1. monoclinic ZrO$_{2}$ in P2$_{1}$/c, No. 14, (N$_\text{O}$–Ta$_\text{Zr}$) defect complex, charge +1, spin 1/2, on the O site with 3 Zr at a mean 2.09 Å, about C1 symmetry, nucleus: Zr with 6 O at 2.03 to 2.26 Å and 1 N at 2.25 Å, 2.25 Å from the atom with the most spin: r2SCAN on HSE06 geometries (remark: hardly checked against measurements for such a metal; this charge is never the stable one; the isotropic part is numerically unsure by about 3 MHz; the isotropic part lacks core polarization; in a test radical the isotropic part was over 25% off the all-electron value) isotropic ⁹¹Zr HFCC 9.54 MHz
2. ordered Hf$_{0.5}$Zr$_{0.5}$O$_{2}$ in Pc, No. 7, (Ta$_\text{Hf}$–V$_\text{O}$) defect complex, polar orthorhombic phase, Hf and Zr in alternate (001) planes, charge -2, spin 1/2, on the O site with 1 Hf and 2 Zr at a mean 2.11 Å, about C1 symmetry, nucleus: Zr with 6 O at 2.03 to 2.31 Å, 3.06 Å from the atom with the most spin: r2SCAN on HSE06 geometries (remark: hardly checked against measurements for such a metal; the isotropic part is numerically unsure by about 3 MHz; the isotropic part lacks core polarization; in a test radical the isotropic part was over 25% off the all-electron value) isotropic ⁹¹Zr HFCC -25.3 MHz